DFT results

1. removal of one bromine atom from an isolated ReO3Br molecule to leave ReO3: ωB97M-V//ωB97X-D3(BJ) (remark: not checked against measurements) BDE(0 K) 3.40 eV
2. otherwise adsorbate-free GaAs(110) surface, reaction PH3(g) + CH3* → PH2* + CH4(g) (exchange with a surface group; the molecule's H atom bonds to the surface group's C atom, and the rest of the molecule stays on the surface) at a surface Ga atom, next to an H-covered As atom, in-plane cell area 1.35 nm²: r²SCAN+rVV10 Bader charge on the reacting Ga atom in the transition state 0.89 e, Bader charge on the reacting C atom in the transition state -0.46 e, Bader charge on the reacting P atom in the transition state 0.81 e, Bader charge on the reacting H atom in the transition state 0.21 e
3. polar orthorhombic ZrO2 (space group 29) with cation-site Ca at 3.12% and compensating O vacancies on 1.56% of the O sublattice, σ = 0, one Zr31CaO63 SQS supercell, coherent polarization reversal with polar/spacer layer exchange: LDA (remark: not checked against measurements) polarization switching barrier 38.4 meV per formula unit, relative energy of the reversed state (initial state = 0, dopants not redistributed) 20.3 meV per formula unit, half the switched polarization along c 51.4 μC/cm²
4. amorphous oxide with a metal composition of In:Ga:Zn = 5:1:6, In atom (bonded to 5 O at 2.04 to 2.28 Å), non-defective cell, melt-quench realization 3: r2SCAN (remark: such values missed their lab check, which had only other elements; a learned potential made the glass) ¹¹⁵In quadrupole coupling C_Q (eQV_zz/h) -253 MHz, electric field gradient asymmetry parameter 0.65
5. a-Al2O3 with F coverage of 7.2 nm⁻², Al atom (in C2H6Al; bonded to 2 C, and to 2 F of the surface) of reacted AlMe3 (split into C2H6Al (on F) and CH3 (on Al)), 0.90 nm⁻² coverage: r²SCAN ΔSCF on r²SCAN+rVV10 geometries (remark: its lab check passed, but had no case like this; one small patch, and a learned potential made the glass; the surface is metastable, as it has a lower form; other products may be lower) Al 2p3/2 binding energy shift relative to the substrate peak -0.31 eV, initial-state part of BE(Al 2p3/2) − BE(substrate Al 2p3/2) -0.69 eV, final-state (screening) contribution to the Al 2p3/2 binding energy shift from the substrate line 0.38 eV
6. Ge (P63/mmc), In on Ge's site at the I3 (T2) stacking fault on (0001), net charge -1 e: HSE06 on r²SCAN geometries (VASP) (remark: not checked against measurements) E_seg at the site nearest the fault plane, negative for binding 0.005 eV
7. amorphous InGaZnO4, O atom (neighbours Zn at 1.95 Å (which has 4 O), Ga at 1.95 Å (5 O), In at 2.15 Å (5 O), Zn at 2.22 Å (4 O); 2.44 Å from the defect) at interstitial H (charge 0; as H on metal; nearest metals Zn at 1.6 Å, In at 2.0 Å, Zn at 2.5 Å, Zn at 2.7 Å and Ga at 3.0 Å): HSE06 on r²SCAN geometries (remark: a learned potential made the glass; the structure isn't a minimum in HSE06; this form is never the stable one in HSE06) ¹⁷O isotropic hyperfine coupling constant -32.8 MHz, ¹⁷O HFC tensor principal value of least magnitude -12.2 MHz, intermediate-magnitude ¹⁷O A-tensor principal component -12.5 MHz, largest-magnitude principal component of the oxygen-17 hyperfine interaction -73.8 MHz
8. wurtzite-type Al0.75Sc0.25N doped with hafnium on 8.33% of the cation sites and carbon on 8.33% of the anion sites, stress-free, Al32Sc12Hf4C4N44 SQS supercell, one configuration, monodomain: r²SCAN+rVV10 frozen-ion piezoelectric constant e33 -0.46 C m⁻², internal-relaxation part of the piezoelectric stress coefficient e33 3.03 C m⁻², clamped-ion elastic stiffness C33 372 GPa